Q: What does r²SCAN give for V12Fe3Ni in Pmmm?
A: The average Bader volume of V is 11.3 Å³, the average Bader volume of Fe is 16.2 Å³ and the average Bader volume of Ni is 16.0 Å³.

Q: What does r²SCAN give for CaMg14Si in Amm2?
A: The imaginary part of the interband dielectric function at 0.5 eV is 166, the imaginary part of the interband dielectric function at 0.75 eV is 106, the imaginary part of the interband dielectric function at 1 eV is 72, the imaginary part of the interband dielectric function at 1.25 eV is 45, the imaginary part of the interband dielectric function at 1.5 eV is 29 and the imaginary part of the interband dielectric function at 2 eV is 13.

Q: What does HSE06 give for Ba5Ga2As6 in Pbam, orthorhombic?
A: The theoretical minimum vertical gap between the valence and conduction bands is 0.35 eV, the theoretical E_g (with SOC) is 0.32 eV and the theoretical spin-orbit-corrected direct band-gap energy is 0.33 eV.

Task: estimate the r²SCAN result for Ag5Te4 in P-1.
Answer: Ag 4d partial density of states at the Fermi level per eV per Ag atom 0.075, Te 5s partial density of states at the Fermi level per eV per Te atom 0.007 and Te 5p partial density of states at the Fermi level per eV per Te atom 0.52